## TaNbNi4Zn2 (P4/mmm)
DFT (r2SCAN) results
volume: 13 Å³ per atom

## Ba7Ru2O12 (P2_12_12)
DFT (r2SCAN) results
volume: 18 Å³ per atom